## ReNiOs2 (Cmcm)
r²SCAN results
atomic volume: 13.3 Å^3/atom

## TiFeBC (Cmcm)
r²SCAN results
atomic volume: 9.3 Å^3/atom